Simulation summary

Task: estimate the LAK result for B3N2As [P-6m2] (on the lattice of B3N2P).
Answer: computed E_gap 0.00 eV